First-principles data

Task: estimate the transition-state theory on optB88-vdW//r2SCAN+rVV10 (no better than guessing on published processes) result for the initial uptake of HfI4 after the inhibitor bis(dimethylamino)dimethylsilane (100 Pa; a layer with a one-molecule gap in each cell wherever it stays) on clean (110) surface of tungsten in comparison with amorphous SiO2 bearing 4.1 OH per square nanometer (p_precursor = 10 Pa) (remark: r2SCAN+rVV10 missed its lab check on sticking probabilities; first steps on ideal surfaces, not a film's selectivity; one patch of a glass that a learned potential made; the reference surface relaxed to a lower form; the slab has a lower form; this approach missed its lab check on selectivity; uptake on SiO2 may be too high; uptake on W(110) may be too high).
Answer: log10 of the uptake rate on W(110) over that on SiO2 (150 °C) 0.5, log10 of the uptake rate on W(110) over that on SiO2 (250 °C) 1.4 and log10 of the uptake rate on W(110) over that on SiO2 (350 °C) 2.0

Q: What does r2SCAN+rVV10 give for the reaction [C5H7O2]* + Ru(C6H6)(chd) → [C5H7O2]Ru(C6H6)* + chd (Ru(C6H6)(chd) = (benzene)(1,3-cyclohexadiene)ruthenium) at a full inhibitor layer of acetylacetone (enol) (bound by Hacac → C5H7O2* + ½ H2; 3.4 per nm²) on bare TiN(100) (1.78 nm² cell) (remark: not checked against measurements; from a constrained structure, not a true saddle)?
A: The transition-state energy (relative to the separated reactants) is 4.77 eV.

Task: estimate the rev-vdW-DF2 with spin-orbit coupling result for antiparallel bilayer SnS2 with AbC AcB stacking (site letters run upward, anions uppercase, doped between two symmetric gate electrodes, Fermi statistics at 300 K, nuclei fixed, step = V_above − V_below with each vacuum potential extrapolated to mid-height between the outermost atoms) (remark: the same calculation in r2SCAN+rVV10 missed its lab check).
Answer: electrostatic potential step with 3×10¹³ holes per cm² 5.7 mV, electrostatic potential step with 1×10¹³ holes per cm² 10.7 mV, electrostatic potential step with 0.3×10¹³ holes per cm² 15.5 mV, electrostatic potential step with no carriers 18.8 mV, electrostatic potential step with 0.3×10¹³ electrons per cm² 12.0 mV and electrostatic potential step with 1×10¹³ electrons per cm² -0.3 mV

Q: What does r2SCAN-D4//PBE0-D3(BJ) give for the gas-phase reaction As(OEt)3 → AsH(OEt)2 + MeCHO (remark: not checked against measurements)?
A: The activation enthalpy at 298 K (one step) is 183.9 kJ/mol.

Q: What does PBE0-D3(BJ) give for gaseous Mo(NtBu)2Et2?
A: The Mo-N distance (centre to ligand) is 1.729 Å, the Mo-C distance (centre to ligand) is 2.124 Å, the intrinsic atomic orbital charge on the central Mo is 1.29 e and the Bader charge on the central Mo is 2.07 e.

Q: What does r2SCAN+rVV10//rev-vdW-DF2 give for *SiHF3 → *SiF3 + *H on Mo3Si(110) (Si-terminated) (remark: not checked against measurements)?
A: The reaction energy (each species adsorbed separately) is 0.11 eV.

Q: What does r2SCAN+rVV10 give for yttrium-doped TiO2 anatase with interstitial hydrogen (2 Y in place of Ti and 2 H_int in 8 formula units) (most stable configuration found, fully relaxed cell, P1 symmetry, ideal anatase axes with a ≤ b) (remark: not checked against measurements; the anatase cell is partly reconstructed)?
A: The lattice constant a is 3.597 Å, the lattice constant b is 3.805 Å, the lattice constant c is 10.919 Å, the volume per formula unit is 36.84 Å³ and the largest deviation of a cell angle from 90° is 9.4 degrees.

Task: estimate the r²SCAN result for an In atom (bonded to 6 O; 2.67 Å from the defect) at interstitial H (charge +1; as a hydroxyl; nearest metals In at 2.7 Å, Ga at 2.7 Å, In at 2.8 Å, In at 2.8 Å and Ga at 3.2 Å) in non-crystalline In–Ga–Zn oxide with [In]:[Ga]:[Zn] = 4:2:3 (remark: such values missed their lab check, which had only other elements; a learned potential made the glass).
Answer: quadrupole coupling C_Q of ¹¹⁵In 114 MHz and field-gradient asymmetry η 0.86

Q: What does r²SCAN give for a tin-on-gallium substitution next to a gallium monovacancy in wurtzite GaN (N↑ − N↓ equivalent to 3 μB at q = +1 and 2 μB at q = 0) (remark: the spin is unsure; this method missed its lab check)?
A: The transition level above valence band (+1/0) is 0.38 eV and the transition level below conduction band (+1/0) is 1.98 eV.

Task: estimate the r2SCAN on r2SCAN+rVV10 geometries result for a t-ZrO2 (110) slab in vacuum (P42/nmc, 6 cation layers) (orientation given for a 3.6 × 3.6 × 5.2 Å bulk cell, 1 × 2 nitrogen atoms replacing 1 × 3 oxygen atoms per 26 Å² cell on each face) (remark: not checked against measurements; it may have no barrier to the lower form; only metastable).
Answer: surface energy (mean of both faces, relative to the crystal and free NH3 and H2O at 0 K) 4.98 J/m², energy relative to the bulk monoclinic (P21/c) phase and free NH3 and H2O at 0 K 1450.4 meV per cation, energy change from the bare film (per 3 O replaced by 2 N, taking up NH3 and giving off H2O, negative if favorable) 5.129 eV and magnitude of the difference between its faces' vacuum levels 1.73 eV

Task: estimate the PBEsol with spin–orbit coupling + Landauer transport result for the Σ61 (954)[-111] symmetric tilt grain boundary in fcc Ir (remark: the same calculation in r2SCAN missed its lab check).
Answer: specific resistance 0.615 fΩ m², mean electron reflection probability 53.9 % and Landauer conductance per area 0.8771 ×10¹⁵ S/m²

Task: estimate the r²SCAN result for interstitial H near the interfaces of the Hf0.5Zr0.5O2/SiO2 stack on Si(001) (1.5 Å into the amorphous Hf0.5Zr0.5O2 from interface 3, the second interface of SiO2 with Hf0.5Zr0.5O2, bonded to 1 O at charge +1, bonded to 1 Hf at charge -1, Fermi level at the VBM of Si, against H2 molecules) (remark: one site in one model; not checked against measurements).
Answer: formation energy (charge +1) 0.62 eV, formation energy (charge 0) 2.44 eV and formation energy (charge -1) 1.65 eV

Task: estimate the PBEsol ΔSCF on r2SCAN+rVV10 geometries result for a surface Rh atom (bonded to H and 9 Rh; level with the adsorbate-free surface's top heavy atom; one of 4 alike) beside reacted SiH3 (split into SiH (on Rh) and 2 × H (on Rh)) on bare Rh(111) (coverage 1.01 per nm²) (remark: its lab check passed, but had no case like this; other products may be lower).
Answer: core-level Rh 3d5/2 binding energy (from the Fermi level, calibrated to one measured line) 306.80 eV and core-level Rh 3d5/2 binding-energy shift (relative to the substrate's own line) -0.41 eV

Task: estimate the GGA-PBEsol result for nitrogen at the coincidence-lattice interface of rhodium (111) with the tantalum-terminated (0001) face of WC-type TaN (area per solute 1.00 nm², supercell with 16:13 surface cells, rotation angle 13.9°, in-plane strains in TaN of 1.5% and 1.5%) (remark: not checked against measurements; an idealized interface, with no sites tried inside the TaN).
Answer: segregation energy from an interstitial site in bulk Rh (negative if bound) (most stable site) -2.10 eV

Task: estimate the r²SCAN result for an oxygen monovacancy next to an oxygen monovacancy in zircon (ZrSiO4) (charge 0, atom: Zr with 6 O at 2.12 to 2.32 Å, 2.2 Å from the defect) (remark: the vacancy's electrons may be shared out unevenly).
Answer: Bader charge of Zr (ground state) 2.44 e and change in the Bader charge of Zr (from the perfect crystal) -0.31 e

Q: What does HSE06 on r2SCAN geometries give for a Zn atom (bonded to 4 O; to 5 O without the defect; 2.57 Å from the defect) at an O vacancy (charge 0; the missing O was bonded to 1 In, 1 Ga and 2 Zn; nearest metals Ga at 1.6 Å, Zn at 1.7 Å, In at 2.4 Å, Zn at 2.6 Å and Zn at 3.3 Å) in amorphous In-Ga-Zn oxide (In:Ga:Zn = 1:1:4) (remark: such values missed their lab check; a learned potential made the glass)?
A: The quadrupole coupling C_Q of ⁶⁷Zn is -19.0 MHz.

Task: estimate the B3LYP-D4/C-PCM result for the third transition state in the aqueous cleavage of the Si-O bond of Si(OSiH3)2(OH)-OSiH3 (a cluster model of SiO2) by HF with H3PO4 (3 further explicit waters, etchant at 1 mol/L, its parts already together, associative path; at this point: Si-O breaks).
Answer: Si-O distance (bond to the leaving group) 2.274 Å and magnitude of the imaginary frequency 122 cm-1

Q: What does RPBE//r2SCAN+rVV10 give for MoOCl4 adsorbed on bare WC(0001), ending in W (0.88 nm² cell) (remark: not checked against measurements)?
A: The molecular adsorption energy (negative if bound) is -1.51 eV.

Task: estimate the RPBE//r2SCAN+rVV10 result for the etch step Cl2(g) → Cl (on a further Ge) + Cl (on a further Si), with the surface's Ge-Si parted (the first reaction of Cl2 near the Ge-Si dimer bond of (*Si)2(*SiH)GeH) on 2×1-reconstructed Si0.5Ge0.5(100) surface, one H per dimer atom (initial bond lengths at one Ge site: Ge–H 1.54 Å, Ge–Si 2.40, 2.41, 2.44 Å, cell area 1.22 nm²) (remark: not checked against measurements; one random arrangement of the alloy).
Answer: adsorption energy before reaction (negative if bound) 0.08 eV and reaction energy (from the separated reactants to the product) -2.38 eV

Q: What does B3LYP-D4/C-PCM give for the second transition state in the aqueous cleavage of the Ge-O bond of GeCl(OH)2-OGeH3 (a cluster model of GeO2) by HF2⁻ (3 further explicit waters, etchant at 1 mol/L, associative path; at this point: H transfer)?
A: The Ge-O distance (bond to the leaving group) is 1.917 Å and the magnitude of the imaginary frequency is 81 cm-1.

Q: What does transition-state theory on r2SCAN+rVV10 give for the reaction O-H* + MoO2Cl2 → O-MoO2Cl* + HCl at a full inhibitor layer of pinacolborane (bound by HBpin + H* → BC6H12O2* + H2; 2.8 per nm²) on amorphous SiO2 with 4.1×10¹⁴ OH/cm² (1.45 nm² slab cell, gas phase at 10 Pa) (remark: not checked against measurements; one patch of a glass that a learned potential made; the reference layer relaxed to a lower form; the slab has a lower form; with estimated vibrations)?
A: The log10 of the net rate per site in s⁻¹, ignoring competing reactions (250 °C) is -12.3, the log10 of the net rate per site in s⁻¹, ignoring competing reactions (400 °C) is -9.6 and the log10 of the net rate per site in s⁻¹, ignoring competing reactions (550 °C) is -7.8.

Q: What does HISS give for incorporated water (one molecule, as H2O or two hydroxyls) in amorphous In-Ga-Zn-O with [In]:[Ga]:[Zn] = 3:1:1 (at a site beside a void where it rests at charge 0 as two hydroxyls, with O bonded to In at 2.15 Å, In at 2.19 Å, In at 2.23 Å, and O bonded to Ga at 2.14 Å, In at 2.25 Å, In at 2.32 Å) (remark: a learned potential made the glass; not checked against measurements, and a related check on crystals missed; one site in one model)?
A: The energy as two hydroxyls less that as the whole molecule is -0.85 eV.

Task: estimate the a collision-limit estimate on PBE0-D3(BJ) result for the gas-phase reaction HfCl3(OEt) → HfCl2(OEt) + Cl (remark: not checked against measurements).
Answer: log10 of an upper bound on the high-pressure rate constant in s⁻¹ (200 °C) -38.2, log10 of an upper bound on the high-pressure rate constant in s⁻¹ (300 °C) -28.5 and log10 of an upper bound on the high-pressure rate constant in s⁻¹ (400 °C) -21.7

Task: estimate the harmonic transition-state theory on RPBE//rev-vdW-DF2 result for *SiCl2CH3 → *SiClCH3 + *Cl on CoSi2(111) (Si-terminated).
Answer: log10 of the forward rate constant in s⁻¹ (200 °C) 9.9, log10 of the forward rate constant in s⁻¹ (300 °C) 10.4, log10 of the forward rate constant in s⁻¹ (400 °C) 10.7 and log10 of the backward rate constant in s⁻¹ (300 °C, per site at unit coverages) 10.6